formula & case & method & remark & result \\
\hline
β-Si3N4(0001) surface with 6.0 NH2 and 6.0 NH groups per nm² & Cl atom (in Cl2H3HfN2; bonded to Hf; accepting an H bond from N; one of 2 alike) of the adsorbed product of the step N-HfCl3* + N2H4 → N-HfCl2(NHNH2)* + HCl (earlier: HfCl4 binds at N-H and loses Cl as HCl), θ = 0.67 nm⁻² & HSE06 ΔSCF on r2SCAN+rVV10 geometries & not checked against measurements; the product may have lower forms & Cl 2p3/2 core-electron binding energy shift (ΔCEBE) relative to Cl bound to Hf in an isolated HfCl4 molecule -4.13 eV \\
oxygen vacancy in amorphous gallium–zinc oxide (Ga:Zn atomic ratio 1:5) & 150-atom supercell, sample 2 & HSE06 + transition-state theory with r2SCAN prefactors & a learned potential made the glass; not checked against measurements & log10 D (cm²/s) at 100 °C, EF at the CBM, with trapping in charge state 0 -28.4; log10 D (cm²/s) at 200 °C, EF at the CBM, with trapping in charge state 0 -22.6; log10 D (cm²/s) at 300 °C, EF at the CBM, with trapping in charge state 0 -18.8; log10 D (cm²/s) at 400 °C, EF at the CBM, with trapping in charge state 0 -16.1 \\